Computed values

r2SCAN meta-GGA gives BaGe3TeSe3 (space group Cm) (remark: doubtful: it includes the strain energy of another functional's geometry) an energy of mixing from BaGe3Se4 and BaGe3Te4 in the Pm structure of 31.65 meV/atom.
HSE06 hybrid DFT predicts that the point defect Zn_Nb in D022 NbAl3 (1-in-9 replacement) has a substitution energy of 3.4 eV.